Simulation summary

r²SCAN gives a Zn atom (bonded to 4 O; 3.55 Å from the defect) at an O vacancy holding one H (charge -1; as H on metal; the missing O was bonded to 2 Ga and 1 Zn; nearest metals Ga at 1.9 Å, Zn at 2.1 Å, Ga at 2.7 Å, Ga at 3.1 Å and Zn at 3.4 Å) in amorphous InGaZnO4 (remark: not checked against measurements; a learned potential made the glass; it may ionize in a larger cell; metals trap two of the electrons, and in HSE06 such forms are almost never as stable as charge +1; without the cell's charged background, about 0.2 eV higher per unit of positive charge; with the core hole its sign may differ) an initial-state Zn 1s binding-energy shift (relative to its element's mean in the defect-free film) of 0.21 eV and an initial-state Zn 1s binding-energy shift (relative to the same atom without the defect) of 0.03 eV.